First-principles data

The H-vacancy pair (H(i)–V(C)) in 4H-SiC (at the h site of C, total magnetic moment 0 μ_B for q = +3 and 1 μ_B for q = +2, metastable configuration for q = +3) was studied in r2SCAN (remark: one charge is never the lowest (negative U); other motions may carry the capture; the carrier changes its orbital on the way; one vibration describes it poorly; such barriers missed their lab check, and real ones can be far lower), where its Marcus capture barrier (electron capture at charge +3) equals 0.86 eV.
The Cr-Au pair (Cr(i)–Au(Si)) in diamond cubic Si (Fd-3m) (overall spin moment 3 μB when the defect charge is 0, 4 μB when it is -1) was studied in DD-r2SCAN (remark: such barriers missed their lab check, and real ones can be far lower), where its Marcus capture barrier (electron capture at charge 0) equals 0.00 eV and its Marcus capture barrier (hole capture at charge -1) equals 2.33 eV.
Within HISS, a substitutional C impurity at the O site (C(O)) in ferroelectric orthorhombic HfO2 (O site surrounded by 4 Hf atoms averaging 2.18 Å away, m_tot(q = +4) = 0 μB, m_tot(q = +3) = 1 μB, q = +3 not in its ground-state configuration) (remark: it has rearranged away from the named sites; such barriers missed their lab check, and real ones can be far lower) is found to have a Marcus capture barrier (electron capture at charge +4) of 0.04 eV and a Marcus capture barrier (hole capture at charge +3) of 2.26 eV.
Within r2SCAN, a substitutional Ag impurity at the Zr site (Ag(Zr)) in monoclinic ZrO2 (P21/c) (overall spin moment 1 μB when the defect charge is -2, 0 μB when it is -3) (remark: the host also self-traps holes; such barriers missed their lab check, and real ones can be far lower) is found to have a Marcus capture barrier (hole capture at charge -3) of 0.36 eV.